First-principles data

crystal & space group & method & result \\
\hline
Zr₅N₄ & R-3m, #166 & GGA-PBEsol & cell volume per atom 13.1 Å³ per atom \\
Sc2TaMn2 & Cmmm & BEEF-vdW & density of states N(E) averaged over approximately EF ± 0.2 eV 0.982 states/eV per atom; spin polarization near the Fermi level -46.95 %; maximum local spin moment 1.193 μB \\
Pt₆MnIn₅ & Immm, #71 & HSE & formation enthalpy -0.62 eV atom⁻¹ \\
Ti2SiGeO8 & Pmma & GGA-PBEsol & formation enthalpy -2.63 eV atom⁻¹ \\